Computed values

DFT (r2SCAN) gives La<sub>4</sub>GeSe<sub>3</sub> (I4/mmm, No. 139) a density of 6.15 g/cm³, an energy above competing phases of -4 meV/atom, a cohesive energy of 5.42 eV/atom and a states at Fermi level of 0.40 per eV per atom. the study of a defect (r2SCAN, against HSE06's band edges, with one trapped carrier's self-interaction removed) gives Ag on Zn's site in Zn3BeS4 (R3m) a defect's formation energy in mid-gap, under the growth that favours it of 0.10 eV.